First-principles data

compound  system  theory  remark  O 1s binding energy shift in the initial-state approximation, relative to the O mean in the pristine film [eV]  change in the atom's initial-state O 1s binding energy on introducing the defect [eV]
melt-quenched amorphous InGaZnO4 (quench rate 3 K/ps)  O atom (neighbours Zn at 1.99 Å (which has 4 O), Zn at 2.00 Å (4 O), Ga at 2.06 Å (5 O), In at 2.25 Å (5 O); 2.3 Å from the defect) at an O vacancy (charge +2; the missing O was bonded to 1 In, 1 Ga and 2 Zn; nearest metals Zn at 1.8 Å, Zn at 1.8 Å, Ga at 2.7 Å, In at 3.0 Å and Zn at 3.0 Å)  r²SCAN  not checked against measurements; a learned potential made the glass; includes a lasting rearrangement of the glass; without the cell's charged background, about 0.2 eV higher per unit of positive charge; with the core hole its sign may differ  0.72  1.01
amorphous In-Ga-Zn-O (In:Ga:Zn = 4:2:3)  O atom (bonded to 2 In, 1 Ga and 1 Zn; 3.25 Å from the defect) at an O vacancy holding one H (charge -1; as H on metal; the missing O was bonded to 1 In, 1 Ga and 2 Zn; nearest metals Zn at 1.6 Å, In at 2.0 Å, In at 2.2 Å, Zn at 2.3 Å and Ga at 3.0 Å)  r²SCAN  not checked against measurements; a learned potential made the glass; it may ionize in a larger cell; metals trap two of the electrons, and in HSE06 such forms are almost never as stable as charge +1; without the cell's charged background, about 0.2 eV higher per unit of positive charge; with the core hole its sign may differ  0.46  -0.20